MoBr<sub>2</sub> on Mo(110) with 23.2 preadsorbed B atoms per nm², A = 1.12 nm² | r2SCAN+rVV10//rev-vdW-DF2 (remark: the same calculation in rev-vdW-DF2 missed its lab check on clean surfaces) | E<sub>form</sub> (ref. Mo(s), HBr(g), H<sub>2</sub>(g)) -4.00 eV | E<sub>ads</sub> − E<sub>ads</sub>(clean surface), positive if weaker -0.55 eV
amorphous oxide with a metal composition of In:Ga:Zn = 10:1:1, In atom (bonded to 6 O; 3.34 Å from the defect) at an O vacancy holding one H (charge -1; as H on metal; the missing O was bonded to 3 In; nearest metals In at 2.1 Å, In at 2.2 Å, In at 2.3 Å, In at 2.6 Å and In at 3.6 Å) | r2SCAN (remark: not checked against measurements; a learned potential made the glass; it may ionize in a larger cell; metals trap two of the electrons, and in HSE06 such forms are almost never as stable as charge +1; without the cell's charged background, about 0.2 eV higher per unit of positive charge; with the core hole its sign may differ) | initial-state In 1s core-level shift (CLS) from the mean In binding energy in the defect-free film -0.13 eV | In 1s BE shift (initial state only, same atom, defective minus pristine) 0.14 eV